With r²SCAN+rVV10, we obtain for the etch step (*O)3Si(OH) + H2O(g) + NH3(g) → (*O)2Si(OH)2 + *OH + NH3(g) (H2O breaking the Si-O back bond, with NH3 as the proton's relay) on hydroxylated α-cristobalite SiO$_{2}$(101) (4.9 OH/nm², single silanols) (1.63 nm² surface cell) (remark: this method missed its lab check on barriers; a better way to the gas may need less) an overall activation barrier including desorption (largest uphill energy difference from any state to a later one) of 1.47 eV.
With ωB97M-V//ωB97X-D3(BJ), we obtain for gaseous AgF2⁺ (cation of: silver difluoride) (remark: a ground state's spin is unsure) a ground state multiplicity M of 3.
Calculations on an O atom (of a hydroxyl; neighbours Zn at 1.96 Å (which has 4 O), Zn at 2.01 Å (4 O); H at 0.967 Å; 0.97 Å from the defect) at interstitial H (charge -1; as a hydroxyl; nearest metals Zn at 2.4 Å, Zn at 2.4 Å, Ga at 2.7 Å, In at 3.0 Å and Zn at 3.4 Å) in low-density amorphous InGaZnO$_{4}$ (5.24 g/cm³) with LAK ΔSCF on r²SCAN geometries (remark: a learned potential made the glass; metals trap two of the electrons, and in HSE06 such forms are almost never as stable as charge +1; includes a lasting rearrangement of the glass; without the cell's charged background, about 0.2 eV higher per unit of positive charge) yield an oxygen 1s core-level binding energy minus its mean value in the film without defects of 0.71 eV.
Calculations on the gas-phase ion-pair formation e⁻ + MoCpH(CO)2 → MoCp(CO)2⁺ + H⁻ + e⁻ with r²SCAN-D4//ωB97X-D3(BJ) (remark: not checked against measurements; a ground state's spin is unsure) yield a thermodynamic threshold energy at 0 K of 9.01 eV.
With DFT (PBEsol), we obtain for the band of the skeletal bend at S bonded to C and three Co (mixed with the Co-S stretch of S bonded to C and three Co; skeletal bend at Co bonded to 9 Co and S; one mode per cell) at the reacting site after the step EtSH → SEt* + H* (EtSH dissociates at a bond to H) on bare Co(0001) surface (cell area 0.8 nm²) (remark: such values missed their lab check in r2SCAN+rVV10; the product may have lower forms) a ν̃_harm of 386 cm⁻¹.
Calculations on gaseous AlMe2(GeH3)⁺ (doublet, cation of: (germyl)dimethylaluminium) with ωB97X-D3(BJ) yield an aluminum–carbon distance (centre to ligand) of 1.920 Å, a d(Al–Ge) of 2.769 Å, a θ_C-Al-C of 150 degrees and a ∠C–Al–Ge of 105 degrees.
With r²SCAN+rVV10, we obtain for the polar Pca2₁ phase of Hf$_{0.5}$Zr$_{0.5}$O$_{2}$ with 18.8 cat.% Ti (fully relaxed, one Hf$_{13}$Zr$_{13}$Ti$_{6}$O$_{64}$ SQS, uniform shift-across (SA) switching path through Pbcm, O passing through the cation planes) an average displacement of the anions with respect to the cations of 0.720 Å and a mean effective charge of an anion over its switching displacement of -2.03 e.
Calculations on the reaction Si-H + H2 → Si-H + H2 of one molecule with one Si-H bond in hydrogenated amorphous silicon carbonitride (SiCN:H) with 39% H (modelled as Si36N22C28H54) (at one 1.49 Å bond picked for a low transition state, with the attacked Si bonded to 1 H, 2 N and 1 C, and the leaving H to 1 Si, in the product) with r²SCAN+rVV10 (remark: the glass is a bond-switching model) yield a Bader charge on Si at the site of attack of 2.89 e and a net atomic charge of the molecule's attacking H from Bader analysis of -0.69 e.
With transition-state theory on optB88-vdW//r²SCAN+rVV10, we obtain for RuO4 adsorbed on a full inhibitor layer of butyltrihydroxysilane (bound by Si(nBu)(OH)3 + NH2* → SiC4H11O3* + NH3; 3.4 per nm²) on amorphous Si3N4 with 4.3 NH2 and 4.3 NH per nm² (1.16 nm² cell) (remark: not checked against measurements; one patch of a glass that a learned potential made; the slab has a lower form; with estimated vibrations) an activation energy for molecular desorption from the Arrhenius equation at 250 °C of 0.42 eV, a log10 of the first-order rate constant for molecular desorption in s⁻¹ at 150 °C of 10.4, a log10 of the first-order rate constant for molecular desorption in s⁻¹ at 250 °C of 11.4 and a log10 of the first-order rate constant for molecular desorption in s⁻¹ at 350 °C of 12.0.
Calculations on a surface Rh atom (bonded to 9 Rh, and to C of the adsorbate; level with the adsorbate-free surface's top heavy atom; one of 3 alike) beside reacted GaMe3 (split into CH3Ga (on Rh) and 2 × CH3 (on Rh)) on pristine Rh(111) (1.01 nm⁻² coverage) with r²SCAN on r²SCAN+rVV10 geometries (remark: other products may be lower) yield a ground-state Bader charge of Rh of 0.04 e, a final-state partial charge on Rh from Bader analysis, including the charge of the core hole of -0.07 e and an initial-state Rh 3d5/2 CLS range over like atoms (max − min) of 0.08 eV.
Calculations on the reaction Hf(NMe2)4 → C8H23HfN4* + H* (by C-H scission; Hf(NMe2)4 = tetrakis(dimethylamido)hafnium) at a full inhibitor layer of butylamine (bound by BuNH2 → C4H10N* + ½ H2; 6.1 per nm²), less one molecule per cell, on bare W(110) surface (1.48 nm² supercell) with rev-vdW-DF2//r²SCAN+rVV10 (remark: not checked against measurements; from a constrained structure, not a true saddle) yield an E$_{TS}$ relative to the separated reactants of 4.81 eV, an E$_{TS}$ − E$_{IS}$, with the adsorbed state as initial state (IS) of 5.33 eV and an inhibitor-induced shift in transition-state energy (inhibited minus uninhibited surface, each at its best site) of 7.85 eV.
Calculations on the aqueous cleavage of the Si-O bond of Si(C3H7)(OH)2-OSiH3 (a cluster model of a low-k film or a silane's monolayer) by HF2⁻ (microsolvated by 3 extra waters, 1 mol/L etchant, associative route) with LC-ωPBE-D3(BJ)/SMD//B3LYP-D4 (remark: this method missed its lab check; a lower path may exist) yield a Gibbs free energy barrier at 25 °C (largest rise from the reactants or any preceding minimum) of 71.4 kJ/mol and a base-10 logarithm of the per-bond Eyring rate in s⁻¹ at 25 °C and an etchant concentration of 1 mol L⁻¹ of 0.3.